First-principles data

## NpTi2O6 (C2/m)
r2SCAN+U results
electric field gradient V_zz at Ti: -1.02 ×10²¹ V/m²
Ti quadrupolar asymmetry parameter η_Q: 0.15
size of the Ti NMR quadrupolar coupling C_Q: 6.08 MHz
highest nuclear quadrupole resonance frequency of titanium: 1.30 MHz

## La2Rh4PdGe3 (P-4m2)
r2SCAN results
lightness in the CIE L*a*b* color space: 78
colour parameter a*: 1
b* coordinate in CIELAB colour space: 6
C*_ab: 7

## CoVS3 (P2_1/m)
r2SCAN+rVV10 results
total magnetic moment per atom: 0.00 μB per atom

## YIrAl (Pnma)
r2SCAN results
g(E_F): 0.55 per eV per atom

## Sr3NiInO6 (C2/c)
r2SCAN+U results
elastic constant C11: 221 GPa
elastic constant C12: 74.3 GPa
elastic constant C13: 88.3 GPa
elastic constant C22: 199 GPa
elastic constant C23: 61.6 GPa
elastic constant C33: 209 GPa

## Li14Cu2S9 (P-3)
HSE06 results
calculated energy band gap: 0.79 eV

## La6Sb4O12Te3 (Fd-3m)
r2SCAN+SOC results
spin-splitting energy ΔE (VB): 0.00 meV
α (VB spin splitting): 0.00 eV Å
spin splitting Δ_CB: 0.00 meV
conduction-band spin-splitting constant α: 0.00 eV Å

## Ba2Zn3Ga4Ge (P-4m2)
r2SCAN results
average volume per atom: 22.0 Å³/atom